Calculations on aqueous-phase Si–H bond breaking induced by the OH⁻ ion in the Si native-oxide model cluster Si(OSiH3)3–H (3 further explicit waters, etchant at 1 mol/L, associative path) with ωB97M-V/C-PCM//B3LYP-D4 (remark: this method missed its lab check; in ωB97M-V/SMD it lies below a neighboring minimum, so is no barrier from that side) yield a relative Gibbs energy of the third transition state (hydrogen transfer, 25 °C, separated reactants = 0) of 12.8 kJ mol⁻¹. Calculations on an ordered monolayer of the alcohol C18H38O (R-OH → RO* + ½ H2, R = octadecyl) on (111) face of bare iridium with optB88-vdW on rev-vdW-DF2 geometries (remark: this kind of calculation missed its lab check) yield a most stable coverage by energy per molecule (among 3.93, 4.49 and 5.24) of 3.93 molecules/nm².